Computed values

tetragonal intermetallic RhPt₂CuAl₈ [P422]; MS1; near-Fermi-level density of states (DOS, window half-width ≈ 0.4 eV): 0.392 states/eV per atom
cubic intermetallic MgHfIr₂ [Fm3̄m]; DFT-HSE06 (remark: doubtful: it includes the strain energy of another functional's geometry); formation energy per atom: -1.04 eV atom⁻¹